C49-titanium disilicide(001) surface, 7.2 Å film by LDA (remark: doubtful: it includes the strain energy of another functional's geometry) -> surface energy 2.00 J/m^2
elemental iron, (001) film, about 8 Å thick, with Ni for the outermost Fe by PBEsol (remark: doubtful: the cells may be in different spin or electronic states, so their differences needn't come from the stated change) -> DOS within ~0.2 eV of E_F 1.047 states/eV per atom
double perovskite Rb2AgSbCl6 by PBEsol -> ΔH_f -1.29 eV atom⁻¹
LuNi2B2C (I4/mmm) by PET-OMat-S (machine-learned potential) -> cell volume per atom 10.5 A^3/atom
Hf5NbN6 (hafnium niobium nitride) (C2/m, #12), (100) surface plane, 4.7 Å film by PBEsol -> surface energy 3.02 J/m^2
CaIrS2O (Cmcm) by SevenNet-l3i5 (machine-learned potential) -> bulk modulus B 75 GPa
Cu-Al compound Cu2Al3 (P-3m1, #164), neutral point defect Cu_i, 45-atom cell, Al-rich by r2SCAN (remark: doubtful) -> E_f 0.46 eV
HfTa2Si6 (hafnium tantalum silicide) (C222, #21), (001) surface plane, 6.6 Å film by PBEsol -> surface energy 2.60 J/m^2